Calculated properties

ZnRh (No. 12) by r²SCAN -> nearest neighbours (Rh–Zn) 2.58 Å
HfSc (No. 59) by r²SCAN -> nearest neighbours (Hf–Hf) 3.13 Å, nearest neighbours (Sc–Hf) 3.14 Å
C15H19BBr2Fe (No. 2) by r2SCAN+rVV10 -> nearest neighbours (C–H) 1.08 Å, nearest neighbours (C–C) 1.42 Å, nearest neighbours (B–C) 1.50 Å, nearest neighbours (B–Br) 1.93 Å, nearest neighbours (Fe–C) 2.03 Å
ordered YIn0.5Al0.5 (No. 123) by r²SCAN -> nearest neighbours (Y–Al) 3.19 Å, nearest neighbours (Y–In) 3.19 Å
PaNa5O5 (No. 12) by r²SCAN -> nearest neighbours (Pa–O) 2.15 Å, nearest neighbours (Na–O) 2.26 Å
CoLa4Ca (No. 11) by r²SCAN -> nearest neighbours (La–Co) 2.66 Å, nearest neighbours (Ca–La) 3.63 Å
BiCa2BaAs (No. 99) by r2SCAN+rVV10 -> nearest neighbours (Ca–As) 2.81 Å, nearest neighbours (Ba–As) 3.12 Å, nearest neighbours (Ca–Bi) 3.32 Å
Ti6FeZn2 (P-62m) by r²SCAN -> nearest neighbours (Ti–Fe) 2.40 Å, nearest neighbours (Ti–Zn) 2.73 Å
SnMnAc2O6 (No. 12) by r2SCAN+U -> nearest neighbours (Sn–O) 2.06 Å, nearest neighbours (Mn–O) 2.15 Å, nearest neighbours (Ac–O) 2.48 Å
Be13Pa (No. 226) by r²SCAN -> nearest neighbours (Be–Be) 2.14 Å, nearest neighbours (Pa–Be) 3.00 Å
Bi2MgCaRa (No. 36) by r2SCAN+rVV10 -> nearest neighbours (Mg–Bi) 2.90 Å, nearest neighbours (Ca–Bi) 3.25 Å, nearest neighbours (Ra–Bi) 3.66 Å
Cu11Al9 (C2/m) by r²SCAN -> nearest neighbours (Cu–Al) 2.39 Å, nearest neighbours (Cu–Cu) 2.39 Å
Zn2HoCeAs2O2 (No. 99) by r²SCAN -> nearest neighbours (Ho–O) 2.24 Å, nearest neighbours (Ce–O) 2.34 Å, nearest neighbours (Zn–As) 2.54 Å
Mn6Si2B (No. 189) by r²SCAN -> nearest neighbours (Mn–B) 2.17 Å, nearest neighbours (Mn–Si) 2.47 Å
Tl2HgHfCl6 (R3) by r2SCAN+rVV10 -> nearest neighbours (Hf–Cl) 2.45 Å, nearest neighbours (Tl–Cl) 3.15 Å, nearest neighbours (Tl–Hg) 3.46 Å
SnNi2Mg (No. 194) by r²SCAN -> nearest neighbours (Ni–Sn) 2.54 Å, nearest neighbours (Mg–Ni) 2.65 Å
Na2BaNp2O7 (I4/mmm) by r2SCAN+U -> nearest neighbours (Np–O) 1.99 Å, nearest neighbours (Na–O) 2.32 Å, nearest neighbours (Ba–O) 2.94 Å
Pu2SeF4 (R-3m) by r2SCAN+U -> nearest neighbours (Pu–F) 2.37 Å, nearest neighbours (Pu–Se) 3.14 Å
TaSe2 (C2/m) by r2SCAN+rVV10 -> nearest neighbours (Ta–Se) 2.60 Å
Ga3Pt2Sc3 (No. 189) by r²SCAN -> nearest neighbours (Sc–Pt) 2.72 Å, nearest neighbours (Pt–Ga) 2.79 Å
InNi3Ca3 (No. 63) by r²SCAN -> nearest neighbours (Ni–Ni) 2.34 Å, nearest neighbours (Ni–In) 2.61 Å, nearest neighbours (Ca–Ni) 2.87 Å
C28H20Cl8N4O10 (P-1) by r2SCAN+rVV10 -> nearest neighbours (C–H) 1.08 Å, nearest neighbours (O–N) 1.22 Å, nearest neighbours (C–C) 1.38 Å, nearest neighbours (C–O) 1.43 Å, nearest neighbours (C–Cl) 1.71 Å
Ni6Mo2P3 (No. 59) by r²SCAN -> nearest neighbours (Ni–P) 2.16 Å, nearest neighbours (Mo–P) 2.44 Å
Rh5ZrSi (No. 123) by r²SCAN -> nearest neighbours (Rh–Si) 2.41 Å, nearest neighbours (Rh–Rh) 2.73 Å, nearest neighbours (Zr–Rh) 2.78 Å
Ge2VO6 (No. 14) by r2SCAN+U -> nearest neighbours (Ge–O) 1.73 Å, nearest neighbours (V–O) 1.76 Å
Pd2Pt5Sn (Pbam) by r²SCAN -> nearest neighbours (Pd–Sn) 2.76 Å, nearest neighbours (Pt–Pt) 2.78 Å, nearest neighbours (Pt–Sn) 2.78 Å
InCuAgF6 (No. 15) by r²SCAN -> nearest neighbours (Cu–F) 1.93 Å, nearest neighbours (In–F) 2.05 Å, nearest neighbours (Ag–F) 2.34 Å
SrGeOsO6 (No. 5) by r²SCAN -> nearest neighbours (Os–O) 1.85 Å, nearest neighbours (Ge–O) 1.86 Å, nearest neighbours (Sr–O) 2.50 Å
Cr2O13P3 (No. 14) by r2SCAN+U -> nearest neighbours (P–O) 1.50 Å, nearest neighbours (Cr–O) 1.54 Å
Li4GeO4 (Cmcm) by r²SCAN -> nearest neighbours (Ge–O) 1.76 Å, nearest neighbours (Li–O) 1.90 Å
Zr2BS MAX phase by r²SCAN -> nearest neighbours (Zr–B) 2.41 Å, nearest neighbours (Zr–S) 2.71 Å
Ga4IrRh3Sr2 (No. 115) by r²SCAN -> nearest neighbours (Rh–Ga) 2.49 Å, nearest neighbours (Ir–Ga) 2.50 Å, nearest neighbours (Sr–Rh) 3.24 Å